Formula  Symmetry  System  Functional  Remark  Result
Zr4CN3  R-3m, No. 166  -  r2SCAN  -  root-mean-square Fermi speed ⟨v_F²⟩^(1/2) 8.68 10⁵ m/s; plasma energy along the a direction 7.17 eV; plasma frequency ωp along b 7.17 eV; plasma frequency ωp along c 5.97 eV
cesium silver antimony chloride double perovskite  Fm-3m, No. 225  -  r²SCAN+rVV10  -  enthalpy of formation -1.59 eV atom⁻¹
Li2Ti4O9  P-3c1, No. 165  -  DD-r²SCANH  -  computed electronic band gap 5.10 eV
Sc6WO12  R-3, No. 148  -  Boltzmann equation in r²SCAN  -  proportion of κL due to wave-like phonon tunnelling at 300 K (Boltzmann equation, r2SCAN) 13.59 %; highest-to-lowest directional ratio of lattice thermal conductivity κl at 300 K obtained by solving the BTE with r2SCAN force constants 1.30; κ_lat along the lowest-conductivity axis (T = 300 K, BTE, r²SCAN) 5.42 W m-1 K-1; average relative linewidth ⟨Γ/ω⟩ at 300 K from the r2SCAN phonon Boltzmann equation 2.64 %; average κL at 300 K (BTE, r2SCAN) 5.96 W m-1 K-1; r2SCAN orientationally averaged lattice thermal conductivity κ_lat for 20 nm grains at 300 K 2.78 W m-1 K-1
D023 hafnium trialuminide  -  -  Eliashberg theory (on r²SCAN's linear response, with PBEsol's spin-orbit correction)  -  Sommerfeld coefficient γ (r2SCAN, SOC-corrected where applicable) 3.01 mJ/(mol K²); anisotropic Eliashberg Tc (r2SCAN, with any spin-orbit correction) 0.0 K; λ 0.23; isotropic Eliashberg Tc 0.0 K; λep⟨(ħω)²⟩ in r²SCAN, including any correction for spin–orbit coupling 176 meV²; Allen-Dynes logarithmic average frequency ωln (r2SCAN, any SOC correction included) 23.0 meV
chalcopyrite BeSiAs2  I-42d  bands: hse06, direction: fastest, kelvin: 300, field: 100, length: 50, deformation: 0.7  ensemble Monte Carlo (on r²SCAN's valleys corrected by HSE06, with an input set by hand)  with an input chosen by hand  electron mobility parallel to the electric field (Monte Carlo) 1100 cm²/(V s)
Cu2MgGeTe4  I-42m, No. 121  -  phonons at Γ and the response to a field (r²SCAN)  -  εs (AMSET input) 14.2; effective polar phonon energy 28 meV
LaCdGa  P63/mmc  -  r2SCAN  -  maximum atomic magnetic moment μ_max 0.05 μB; magnetisation μ0M 0.02 T; abs((N_↑ − N_↓)/(N_↑ + N_↓)) at EF 4 %
Cu2CdSnSeS3  Cm  (001) surface  r2SCAN  -  surface energy γ 0.31 J m⁻²
Sr2TiO(AsO4)2  P2_1/c, No. 14  -  r²SCAN with the gap of HSE06, with independent particles  -  largest principal value of the long-wavelength refractive index n∞ 1.88; single-oscillator energy E0 9.6 eV
CuIn2AsTe2  I-4m2, No. 119  -  Boltzmann equation in r²SCAN  -  mode-averaged phonon linewidth normalized by frequency at 300 K with the r2SCAN meta-GGA 1.3 %
La2Zn2O5  Pnma  -  HSE06  -  magnetic moment per atom 0.00 Bohr magnetons per atom
Al2VO5  Cmcm, No. 63  -  HSE06  -  computed smallest direct gap 2.25 eV
Fe5Cu4  I4/mmm, No. 139  -  r2SCAN  -  magnetic moment per atom 1.56 Bohr magnetons per atom
Ni5Zn2Sb  I4/mmm, No. 139  -  r2SCAN  -  photon-energy span of the hyperbolic band 0.00 eV; chroma in the L*a*b* color space 14; lightness L* 80; a* (CIE 1976 L*a*b*) 0.00; b* color value (+ yellow, − blue) 14; minimum plasma frequency over polarization directions 4.32 eV
SrBiVO5  P-1, No. 2  -  r2SCAN  without LO-TO splitting  highest optical phonon frequency at Γ 885 cm⁻¹
CuIn5Te8  P-42m  -  r²SCAN+rVV10  -  bulk modulus K 31 GPa
NbWB  Cmcm  -  PBEsol  -  bulk modulus K 297 GPa
ZnInGaO4  P21/m  temperature: 300  Boltzmann equation in r²SCAN  -  isotropic average of the lattice thermal conductivity at 300 K at the r2SCAN level 9.8 W m-1 K-1; κ_lat along the lowest-conductivity axis (T = 300 K, BTE, r²SCAN) 7.56 W m-1 K-1; highest-to-lowest directional ratio of lattice thermal conductivity κl at 300 K obtained by solving the BTE with r2SCAN force constants 1.65; average relative linewidth ⟨Γ/ω⟩ at 300 K from the r2SCAN phonon Boltzmann equation 2.52 %; proportion of κL due to wave-like phonon tunnelling at 300 K (Boltzmann equation, r2SCAN) 4.14 %
InSiS3  P-31m  -  HSE06+D3  -  cell volume per atom 20.8 A^3/atom
CdP  Pbca, No. 61  spin-restricted  r2SCAN  -  enthalpy of formation -0.14 eV atom⁻¹
orthorhombic magnesium silicon nitride  -  -  r2SCAN  -  cell volume per atom 10.6 A^3/atom
LiGeBO4  I-4, No. 82  temperature: 300, mass of: Li, mass: 87.6  Boltzmann equation in the hybrid HSE06, with Li's mass set to 87.6  -  coherence fraction κC/κL at 300 K (HSE06 phonon BTE, one element's mass changed) 1.44 %; relative contribution of four-phonon processes to the scattering of heat-carrying modes at 300 K, from the HSE06 Boltzmann transport equation with the atomic mass of one element modified 7.1 %; phonon mean free path at 50% cumulative lattice thermal conductivity at 300 K (BTE, HSE06, one element's mass changed) 90.8 nm; a-axis lattice thermal conductivity at 300 K (BTE, HSE06, atomic mass of one element modified) 8.46 W m-1 K-1; κph,b (300 K, HSE06 BTE, modified mass for one atomic species) 8.46 W m-1 K-1; c-axis κL at 300 K (HSE06, phonon BTE, one element's mass modified) 7.85 W m-1 K-1
CaBe2Te3  Cc  (010) surface  r2SCAN  -  surface energy γ 0.39 J m⁻²